First-principles data

Q: What does r2SCAN on HSE06 geometries give for Ti on Zr's site next to interstitial O in monoclinic ZrO2 (space group P21/c) (charge +1, spin 1/2, about C1 symmetry, nucleus: Zr with 8 O at 2.10 to 2.37 Å, 2.2 Å from the atom with the most spin) (remark: the isotropic part is numerically unsure by about 3 MHz; the isotropic part lacks core polarization; in a test radical the isotropic part was over 25% off the all-electron value)?
A: The a_iso(⁹¹Zr) is 8.25 MHz.

Task: estimate the r2SCAN on HSE06 geometries result for the Hᵢ-Sc_{Hf} complex in HfZrO₄ (hafnium zirconate) (space group #7) (polar orthorhombic phase, Hf and Zr in alternate (001) planes, charge +1, spin 1/2, about C1 symmetry, nucleus: Zr with 7 O at 2.02 to 2.28 Å, 2.28 Å from the atom with the most spin) (remark: the isotropic part is numerically unsure by about 3 MHz; the isotropic part lacks core polarization; in a test radical the isotropic part was over 25% off the all-electron value).
Answer: a_iso(⁹¹Zr) 6.78 MHz